First-principles data

compound; space group; theory; result
trigonal Y2ThRu3; No. 164; DFT (r2SCAN); "nearest neighbours (Th–Ru) 2.96 Å; nearest neighbours (Y–Ru) 2.96 Å"
rhombohedral Cs4KCuSb2; No. 166; r2SCAN+rVV10; "nearest neighbours (Cu–Sb) 2.48 Å; nearest neighbours (Cs–Cu) 3.74 Å; nearest neighbours (Cs–Sb) 3.77 Å; nearest neighbours (Cs–K) 3.93 Å"
monoclinic Pb2As3O6Br; No. 11; DFT (r2SCAN); "nearest neighbours (As–O) 1.74 Å; nearest neighbours (Pb–O) 2.32 Å; nearest neighbours (Pb–Br) 3.33 Å"
monoclinic Na4PdIn3O8; No. 12; DFT (r2SCAN); "nearest neighbours (Pd–O) 2.08 Å; nearest neighbours (In–O) 2.16 Å; nearest neighbours (Na–O) 2.32 Å"
monoclinic C7HClKNO4; No. 14; r2SCAN+rVV10; "nearest neighbours (O–H) 1.00 Å; nearest neighbours (C–N) 1.16 Å; nearest neighbours (C–O) 1.22 Å; nearest neighbours (C–C) 1.36 Å; nearest neighbours (C–Cl) 1.72 Å; nearest neighbours (K–O) 2.69 Å"
monoclinic Mn2FePd8; No. 12; DFT (r2SCAN); "nearest neighbours (Mn–Pd) 2.66 Å; nearest neighbours (Fe–Pd) 2.67 Å; nearest neighbours (Pd–Pd) 2.71 Å"
monoclinic SrCa2CdBr8; No. 10; r2SCAN+rVV10; "nearest neighbours (Cd–Br) 2.76 Å; nearest neighbours (Ca–Br) 2.89 Å; nearest neighbours (Sr–Br) 3.01 Å"
monoclinic Sc4GeAsSe2; No. 10; DFT (r2SCAN); "nearest neighbours (Sc–Ge) 2.67 Å; nearest neighbours (Sc–As) 2.70 Å; nearest neighbours (Sc–Se) 2.78 Å"